Computed values

[r2SCAN] Al3As4In [P-43m]: splitting of the top two valence bands = 0.00 eV
[r2SCAN + spin-orbit coupling] BaClO4Tc [C2/m]: VB spin splitting = 0.00 meV, α (VB spin splitting) = 0.00 eV Å, spin-orbit-induced spin splitting in the conduction band = 0.00 meV, spin-splitting parameter α of the conduction band = 0.00 eV Å
[r2SCAN] Ga2PdZr [Cmcm]: ρλ along the worst axis = 26.8 ×10⁻¹⁶ Ω m²
[r2SCAN+rVV10] Dy3ErNa4Se8 [R-3m]: splitting of the top two valence bands = 0.00 eV
[r2SCAN] Au5Mn2 [C2/m]: Im ε_inter at ħω = 3 eV = 12, Im ε_inter at ħω = 5 eV = 6.7
[r2SCAN] GeLa2Ni4Sn3 [P-4m2]: density ρ = 7.99 g/cm³
[r2SCAN] Nb4Pd4Pt3 [C2/m]: avg. Bader vol. (Nb) = 13.5 Å³, avg. Bader vol. (Pd) = 15.8 Å³, avg. Bader vol. (Pt) = 19.0 Å³
[r2SCAN] Br2EuH2Yb [P4mm], Eu-151 Mossbauer data: europium isomer shift referenced to EuF3 = -12.2 mm/s, Mössbauer quadrupole coupling of europium = 6.97 mm/s, EFG tensor eigenvalue V_zz for Eu = 5.55 ×10²¹ V/m², η_Q(Eu) = 0.00
[r2SCAN] O6ReSr2Tm [Fm-3m] (remark: 4f moments left out): volume scaling exponent of the magnetic moment = 0.08, modulus of hydrostatic compression = 166 GPa
[r2SCAN] HfMgN2 [Pnma]: band gap pressure coefficient = -11.4 meV/GPa, theoretical volume deformation potential of the band gap a_V = 1.88 eV, theoretical derivative of the smallest direct gap with respect to ln V = 1.42 eV, modulus of hydrostatic compression = 164 GPa
[r2SCAN+rVV10] Ba3CaSr2Te6 [C2/m]: hole effective mass at 25° from [10−1] = 0.63 m0, effective mass of holes in the b direction = 0.68 m0, hole effective mass at 17° from [101] = 0.69 m0
[r2SCAN] MnSc6Zn5 [Immm]: bulk modulus K = 77 GPa
[r2SCAN] YNbPt6 [P4/mmm]: avg. Bader vol. (Y) = 12.2 Å³, avg. Bader vol. (Nb) = 11.6 Å³, avg. Bader vol. (Pt) = 17.9 Å³
[r2SCAN+rVV10] C5H7Cl3N2O [P2_1/c]: hole mass along the a-axis = 1.8 m0, effective mass of holes along c* = 3.7 m0, effective mass of holes in the b direction = 40 m0
[r2SCAN+rVV10] Au2CaSb2 [P2_1/m]: formation enthalpy = -0.50 eV/atom
[r2SCAN + spin-orbit coupling] C16H19BrN2O2 [P2_1]: VB spin splitting = 0.00 meV, spin-orbit-induced spin splitting in the conduction band = 0.00 meV